{"formula": "Ti3Sn", "sg": "Pm-3m", "xc": "GGA-PBEsol", "remark": "doubtful", "Fermi-surface average of v_F [10⁵ m/s]": 1.945}